At the PBEsol level, K4CdP2 (R-3m) shows a theoretical bandgap of 0.86 eV. At the r2SCAN level, Ga2PAs (Cm) shows a lattice parameter a of 13.03 Å, a lattice parameter b of 3.929 Å, a c-axis lattice parameter of 11.11 Å, a calculated density of 4.751 g/cm^3, a ⟨dNN⟩ of 2.382 Å and an interaxial angle β in the conventional cell of 115.2 deg. At the PBE level, a nanosheet of ordered TiS0.5Se1.5 (in-plane uniaxial ε = +0.75%, ⊥ shortest lattice translation) (remark: doubtful) shows a DOS near EF (about ±0.2 eV) of 0.236 states/eV per atom. According to LDA, ferrite (iron) has a ΘD (elastic) of 531.7 K. Measurements on it find a Debye temperature of 470 K (α (bcc), ferromagnetic).